{"formula": "clean InP(111)A-2×2", "case": "reaction InCl(g) → InCl* (adsorption of a growth species), 1.80 nm² cell", "xc": "RPBE//r²SCAN+rVV10", "remark": "not checked against measurements", "E_ad (< 0 for a bound adsorbate) [eV]": -0.24}
{"formula": "P adsorbed on Al-terminated NiAl(100)", "case": "phosphorus in the energetically favored site, area density 1.5 nm⁻²", "xc": "BEEF-vdW on rescaled rev-vdW-DF2 geometries", "remark": "the same calculation in rev-vdW-DF2 missed its lab check on pure metals; the clean slab may be magnetic", "adsorption energy for PH3(g) + * → P* + 3/2 H2(g) (negative if exothermic) [eV]": -1.95}
{"formula": "B adsorbed on Si-terminated PtSi(011)", "case": "axes b < a < c, 1.3 B atoms/nm², most stable site", "xc": "BEEF-vdW on rescaled rev-vdW-DF2 geometries", "remark": "the same calculation in rev-vdW-DF2 missed its lab check on pure metals; metastable, as a structure with a displaced host atom lies lower", "adsorption energy for BH3(g) + * → B* + 3/2 H2(g) (negative if exothermic) [eV]": 0.52}
{"formula": "atomic H on the Al-terminated θ-CuAl2(001) surface", "case": "hydrogen in the energetically favored site, area density 1.4 nm⁻²", "xc": "r²SCAN+rVV10 on rescaled rev-vdW-DF2 geometries", "remark": "the same calculation in rev-vdW-DF2 missed its lab check on pure metals", "chemisorption energy of hydrogen (reference: 0.5 H2 gas, exothermic negative) [eV]": -0.05}
{"formula": "one He atom on free-standing graphene with a trivacancy", "xc": "HSE06-D3(BJ) on r²SCAN+rVV10 geometries", "remark": "r2SCAN+rVV10 missed its lab check on the few such cases measured", "adsorption energy E_ads in the physisorbed state (negative when bound) [eV]": -0.022}
{"formula": "one O2 molecule on free-standing graphene with a divacancy", "xc": "HSE06-D3(BJ) on r²SCAN+rVV10 geometries", "remark": "r2SCAN+rVV10 missed its lab check on the few such cases measured; the molecule can also react with the sheet", "adsorption energy E_ads in the physisorbed state (negative when bound) [eV]": -0.081}
{"formula": "S adsorbate on a stepped Ru(10-15) slab", "case": "sulfur in the energetically favored site, area density 1.0 nm⁻²", "xc": "BEEF-vdW on rescaled rev-vdW-DF2 geometries", "remark": "the same calculation in rev-vdW-DF2 missed its lab check on pure metals", "energy of adsorption per S atom from H2S gas with release of H2 gas (negative for an exothermic process) [eV]": -2.58}
{"formula": "one H2 molecule on free-standing pristine monolayer 1H-WSe2", "xc": "RPBE-D3(0) on r²SCAN+rVV10 geometries", "remark": "r2SCAN+rVV10 missed its lab check on the few such cases measured", "adsorption energy E_ads in the physisorbed state (negative when bound) [eV]": -0.083}
{"formula": "one Ne atom on free-standing monolayer 1H-MoS2 with a hole of one ring (three Mo and three S columns)", "xc": "HSE06-D3(BJ) on r²SCAN+rVV10 geometries", "remark": "r2SCAN+rVV10 missed its lab check on the few such cases measured; the empty sheet may be in a higher spin state", "adsorption energy E_ads in the physisorbed state (negative when bound) [eV]": -0.077}
{"formula": "one Ar atom on free-standing monolayer 1H-MoSe2 with O in place of one Se of the upper face", "xc": "r²SCAN+rVV10", "remark": "r2SCAN+rVV10 missed its lab check on the few such cases measured", "adsorption energy E_ads (upper-face physisorbed state, negative if bound) [eV]": -0.160, "adsorption energy (in its physisorption well on the way out below, negative if bound) [eV]": -0.089}
{"formula": "adsorbate-free InAs(001)-β2(2×4)", "case": "reaction InCl(g) → InCl* (adsorption of a growth species), cell cross-section 2.96 nm² parallel to the surface", "xc": "HSE06-D3(BJ)//r²SCAN+rVV10", "remark": "not checked against measurements", "E_ad (< 0 for a bound adsorbate) [eV]": -1.73}
{"formula": "S adsorbed on Si-terminated ZrSi2(021)", "case": "c shortest, b longest, 1.6 S atoms per nm², ground-state site", "xc": "r²SCAN+rVV10 on rescaled rev-vdW-DF2 geometries", "remark": "the same calculation in rev-vdW-DF2 missed its lab check on pure metals", "energy of adsorption per S atom from H2S gas with release of H2 gas (negative for an exothermic process) [eV]": -2.11}
{"formula": "adatom of chlorine on the (100)-oriented copper surface", "case": "chlorine in the energetically favored site, area density 1.7 nm⁻²", "xc": "RPBE on rescaled rev-vdW-DF2 geometries", "remark": "the same calculation in rev-vdW-DF2 missed its lab check on pure metals", "adsorption energy of Cl referenced to gaseous HCl minus ½ H2, negative if exothermic [eV]": -0.83}
{"formula": "O adsorbed on Al/Ru-terminated RuAl(110)", "case": "oxygen in the energetically favored site, area density 1.3 nm⁻²", "xc": "rev-vdW-DF2", "remark": "this method missed its lab check on pure metals", "energy of adsorption per O atom from H2O gas with release of H2 gas (negative for an exothermic process) [eV]": -0.83}
{"formula": "BH3 on a distorted clean cubic TaN(100) surface", "case": "molecular adsorption, coverage 0.65 nm⁻²", "xc": "vdW-DF2", "remark": "the same calculation in r2SCAN+rVV10 missed its lab check; the clean slab has a lower form in this method; the thin slab distorts; the surface is metastable, as it has a lower form", "adsorption energy relative to ½ B2H6 [eV]": -1.23}
{"formula": "one Ar atom on free-standing graphene with a divacancy rebuilt as three pentagons and three heptagons", "xc": "HSE06-D3(BJ) on r²SCAN+rVV10 geometries", "remark": "r2SCAN+rVV10 missed its lab check on the few such cases measured", "adsorption energy E_ads in the physisorbed state (negative when bound) [eV]": -0.095}
{"formula": "H-covered 2×2 InN(0001) with adsorbed N adatoms", "case": "reaction GaH(g) → GaH* (adsorption of a growth species), cell cross-section 1.30 nm² parallel to the surface", "xc": "RPBE//r²SCAN+rVV10", "remark": "not checked against measurements; a bond of the slab itself opens", "E_ad (< 0 for a bound adsorbate) [eV]": -1.84}
{"formula": "atomic S on the Si-terminated MnP-type RhSi(011) surface", "case": "axes b < a < c, 1.3 S atoms/nm², most stable site", "xc": "r²SCAN+rVV10 on rescaled rev-vdW-DF2 geometries", "remark": "the same calculation in rev-vdW-DF2 missed its lab check on pure metals", "energy of adsorption per S atom from H2S gas with release of H2 gas (negative for an exothermic process) [eV]": -1.04}